non-crystalline Ga-Zn oxide of metal composition Ga:Zn = 1:1, O atom (bonded to 1 Ga and 2 Zn; 2.78 Å from the defect) at interstitial H (charge -1; as H on metal; nearest metals Zn at 1.7 Å, Zn at 1.8 Å, Zn at 2.3 Å, Zn at 2.4 Å and Zn at 2.7 Å) by DFT-r2SCAN (remark: such values missed their lab check; a learned potential made the glass; usually not the lowest form at this charge; includes a lasting rearrangement of the glass) => electric quadrupole coupling constant C_Q of the O-17 nucleus 5.04 MHz, electric field gradient asymmetry parameter 0.33
compacted SiO2 glass, reaction Si-O + NH3 → Si-NH2 + H-O of one molecule with one Si-O bond, for one representative 1.62 Å Si–O bond, attacked Si coordinated by 4 O, leaving O by 2 Si, Si–O–Si angle 137° by r²SCAN on r²SCAN+rVV10 geometries (remark: barely checked against measurements; the glass is a bond-switching model; other bonds change too; probably about 0.2 eV too low, to judge by coupled cluster on molecules; includes the molecule's move from another atom, where it may react more easily; the attacked bond doesn't fully break) => barrier to reaction from the molecule's energetically most favourable state beside the bond 2.36 eV
bare zinc-blende ZnS(110), Si atom (bonded to N and 3 C) of intact adsorbed SiMe3(NMe2), coverage = 0.82/nm2 by HSE06 ΔSCF on r²SCAN+rVV10 geometries (remark: its lab check passed, but had no case like this) => Si 2p3/2 core ionization energy (relative to the vacuum level of the surface with no adsorbate, calibrated using one experimental peak) 106.35 eV
4H-SiC(000-1), with one H on each top C atom, after adsorbing 12.2 H per nm², reaction 1/2 H2(g) → H(surface), 0.98 nm² cell by (RPA+rSE)@PBEsol//r²SCAN+rVV10 (remark: r2SCAN+rVV10 missed its lab check on metals; a rebuilt layer, which a real surface needn't reach; on the hexagonally stacked one of this polytype's two terraces) => mean differential reaction energy over the range from zero to this coverage 0.10 eV
α-GaN, substitutional Zn impurity at the Ga site neighboring a substitutional Al impurity at the Ga site, 0 charge state, S = 1/2, symmetry close to C1 by DFT-HSE06 => total aluminum spin population 0.00 electrons, total gallium spin population -0.03 electrons, total nitrogen spin population 0.99 electrons, total zinc spin population 0.04 electrons
amorphous-phase Ta2O5, reaction Ta-O + HCl → Ta-Cl + H-O of one molecule with one Ta-O bond, lowest located in a site search for this bond type by r²SCAN+rVV10 (remark: barely checked against measurements; a learned potential made the glass; probably about 0.2 eV too low, to judge by coupled cluster on molecules; the search is unsure in glasses with a metal; the molecule may have easier ways to react; the attacked bond doesn't fully break; a higher saddle may lie on the way) => transition-state energy relative to the gas-phase molecule and pristine glass 0.29 eV
ZrS2 [P-3m1, No. 164], 1T polytype, shear on the (0001) plane along [1-100], all other stress components relaxed by r²SCAN+rVV10 (remark: not checked against measurements; the indices depend on the axes' setting, which may be turned 180° about c from the usual one) => engineering shear strain at peak shear stress 8.8 %
intermediate in the aqueous cleavage of the Si-N bond of Si(NHSiH3)2(NH2)-NH2 (a cluster model of silicon nitride) by HF2⁻ with NH4⁺, 3 further explicit waters, etchant at 1 mol/L, its parts already together, associative path; at this point: adduct by B3LYP-D4/C-PCM => Si–N_LG distance (LG: leaving group) 2.003 Å, new-bond length d(Si–F) 1.735 Å, angle between the newly formed bond and the leaving-group bond 179 degrees
diamond cubic Si [Fd-3m, No. 227], substitutional Te impurity neighboring a substitutional Te impurity, charge +1, spin 1/2, about C3v symmetry, nucleus: Si with 4 Si at 2.35 to 2.36 Å, 5.73 Å from the atom with the most spin, mean of 6 alike by DFT-HSE06 (remark: probably depends on the cell's size; the isotropic part lacks core polarization) => isotropic HFCC of ²⁹Si -18.0 MHz, axial component b of the ²⁹Si hyperfine tensor (A∥ = a + 2b) -0.33 MHz
amorphous In-Ga-Zn oxide (In:Ga:Zn = 3:1:1), O atom (bonded to 3 In and 1 Ga; 3.24 Å from the defect) at an O vacancy holding one H (charge +1; as H on metal; the missing O was bonded to 4 In; nearest metals In at 2.1 Å, In at 2.2 Å, In at 2.6 Å, In at 2.6 Å and In at 3.7 Å) by DFT-r2SCAN (remark: not checked against measurements; a learned potential made the glass; without the cell's charged background, about 0.2 eV higher per unit of positive charge; with the core hole its sign may differ) => initial-state contribution to the O 1s binding energy shift from the average over O atoms in the defect-free film 0.73 eV, initial-state O 1s core-level binding energy shift relative to the same atom in the defect-free structure 0.18 eV
adsorbate-free Ru (0001) facet, C atom (bonded to 3 H and C; one of 6 alike) of intact adsorbed SiH2(NHtBu)2, coverage = 0.63/nm2 by r²SCAN+rVV10 (remark: at best metastable, as a reacted form is lower) => interatomic distance between bonded C and H atoms 1.09 Å, carbon–carbon bond length 1.53 Å, height above the topmost non-hydrogen atom of the adsorbate-free surface 4.3 Å
gaseous Ti(GeH3)(NMe2)3⁺, doublet, cation of: tris(dimethylamido)(germyl)titanium by ωB97X-D3(BJ) => net atomic charge of titanium in the Hirshfeld scheme 0.51 e, Hirshfeld charge on the germyl ligand 0.18 e, charge per NMe2 ligand (Hirshfeld) 0.11 e, Hirshfeld spin population on the Ti atom 0.33, Hirshfeld spin population on the germyl ligand 0.25, Hirshfeld spin population summed over the atoms of each NMe2 ligand 0.14
lateral Si diffusion within the coincidence-lattice interface of Ir(111) on N-terminated TiN(111), 16:13 coincidence cell, rotation angle 13.9°, TiN strained by 0.8% and 0.8% by RPBE (remark: the same calculation in r2SCAN missed its lab check; an idealized interface) => E_m(Si_Ir–V_Ir) along [-101] 2.18 eV, E_m(Si_Ir–V_Ir) along [1-21] 2.18 eV, activation energy for migration of the Si interstitial or interstitialcy along [-101] 1.48 eV, activation energy for migration of the Si interstitial or interstitialcy along [1-21] 1.48 eV
hydroxylated (111) surface of bixbyite-type Y2O3 with a bridging OH coverage of 3.1 nm⁻², C atom (in C3H9Si; bonded to 3 H and Si; C-Si 1.87 Å; one of 2 alike) of reacted SiMe3Cl (split into C3H9Si (on O) and Cl (on Y)), coverage = 0.52/nm2 by r²SCAN+rVV10 (remark: other products may be lower) => shortest C–H bond 1.09 Å, distance from C to its farthest bonded H neighbor 1.10 Å, height above the topmost non-hydrogen atom of the adsorbate-free surface 2.3 Å
a layer of atomic F on the Co/Si-terminated CoSi2(110) surface, 4.9 F atoms/nm² by RPBE on rescaled rev-vdW-DF2 geometries (remark: the same calculation in rev-vdW-DF2 missed its lab check on pure metals) => per-F average adsorption energy relative to gaseous HF minus one-half gaseous H2, negative if exothermic -0.86 eV
Si–Si bond of the Si cluster SiH2F–SiH3 oxidized by aqueous H2O2 in the presence of F⁻, 3 additional explicit water molecules, 1 M preassociated etchant, stepwise oxidation by DLPNO-CCSD(T)/CBS//B3LYP-D4 plus ωB97M-V/SMD solvation (remark: this method missed its lab check; no saddle was found, so a constrained structure stands in for it) => G_rel of the Si–O bond-forming, H-transfer transition state TS1 (25 °C, zero at separated reactants) 43.0 kJ/mol
non-crystalline Ga-Zn oxide of metal composition Ga:Zn = 5:1, Ga atom (bonded to 5 O; 3.23 Å from the defect) at interstitial H (charge -1; as a hydroxyl; nearest metals Ga at 2.4 Å, Ga at 2.5 Å, Ga at 2.9 Å, Ga at 3.0 Å and Ga at 3.2 Å) by DFT-r2SCAN (remark: not checked against measurements; a learned potential made the glass; metals trap two of the electrons; includes a lasting rearrangement of the glass; without the cell's charged background, about 0.2 eV higher per unit of positive charge; with the core hole its sign may differ) => initial-state contribution to the Ga 1s binding energy shift from the average over Ga atoms in the defect-free film -0.15 eV, initial-state Ga 1s core-level binding energy shift relative to the same atom in the defect-free structure -0.24 eV
fluorinated monoclinic ZrO2(-111) at a coverage of 18.0 F nm⁻², recoil ejection of F from the surface, F bonded to 2 Zr atoms of the slab and 0.86 Å lower than the highest atom, initial velocity along the outward normal, 1.33 nm² supercell, T = 0 K by r²SCAN+rVV10 on r²SCAN geometries (remark: not checked against measurements) => rigid dissociation energy for loss of neutral F (no atoms relaxed) 6.97 eV
w-AlN, substitutional Os impurity at the Al site, charge -1, spin 1, about C3v symmetry, nucleus: Al with 4 N at 1.87 to 1.93 Å, 3.27 Å from the atom with the most spin, mean of 3 alike by DD-PBE0 on HSE06 geometries => ²⁷Al quadrupolar coupling constant 4.86 MHz, Voronoi spin population of the atom 0.004 electrons
non-crystalline In-Zn oxide of metal composition In:Zn = 2:1, O atom (bonded to 4 In; 2.67 Å from the defect) at an O vacancy holding one H (charge -1; as H on metal; the missing O was bonded to 3 In and 1 Zn; nearest metals In at 1.9 Å, In at 2.1 Å, In at 2.6 Å, Zn at 2.7 Å and In at 2.9 Å) by DFT-r2SCAN (remark: not checked against measurements; a learned potential made the glass; it may ionize in a larger cell; metals trap two of the electrons, and in HSE06 such forms are almost never as stable as charge +1; without the cell's charged background, about 0.2 eV higher per unit of positive charge; with the core hole its sign may differ) => initial-state contribution to the O 1s binding energy shift from the average over O atoms in the defect-free film 0.15 eV, initial-state O 1s core-level binding energy shift relative to the same atom in the defect-free structure 0.31 eV
surface-hydroxylated α-Al2O3(0001) with bridge-bonded OH at an areal density of 15.3 nm⁻², band of the bend of OH bonded to two Al (the lower in wavenumber of 2 such; 2 modes per cell) at the reacting site before the step O-H* + RuCp2 → O-Ru(C5H5)* + CpH, A_cell = 1.4 nm² by DFT-PBEsol (remark: such values missed their lab check in r2SCAN+rVV10; less sure, as it couples to atoms that were held) => ω_harm (intensity-weighted mean) 761 cm⁻¹
titanium-doped 2H-MoTe2 (P63/mmc) at a doping level of 5.4×10²⁰ atoms/cm³ (4.17% Mo-site substitution), bulk, neutral dopants in a periodic supercell, pristine r2SCAN+rVV10 lattice constants, C2v site symmetry, SOC neglected by LAK on r²SCAN+rVV10 geometries (remark: not checked against measurements; another form is close in energy, and other methods may prefer it) => ΔE_V on doping (host-core aligned) 0.100 eV, Bloch character retained by the valence band edge 70 %, proportion of the VBM wavefunction residing on Ti 4.2 %, valence band edge spin splitting (minority minus majority) 0.228 eV, change in CBM energy due to doping, with the host atom cores as reference 0.030 eV, unfolded spectral weight of the conduction band minimum 93 %
gas-phase formation of PtBrF5 and HF from PtF6 and HBr by protonolysis by r²SCAN-D4//ωB97X-D3(BJ) (remark: the same calculation in ωB97M-V missed its lab check on transition metals' reaction enthalpies; strong spin-orbit coupling is left out) => enthalpy of reaction at 298 K -99.7 kJ/mol
additional O atom in a-Ni50Ta50, without quantum tunnelling, averaged across cells by PBEsol + harmonic transition-state theory on rescaled r²SCAN geometries and vibrations (remark: not checked against measurements; the glass itself settled at a site, which makes this unsure; a most stable site has a host atom moved to another place, and a lower one may have been missed; for H in metallic glasses such barriers are mostly above the measured ones; a learned potential made the glass; may be off by several orders of magnitude) => log₁₀ D (D in m²/s) at 25 °C -41.0, log₁₀ D (D in m²/s) at 100 °C -34.1, log₁₀ D (D in m²/s) at 400 °C -21.8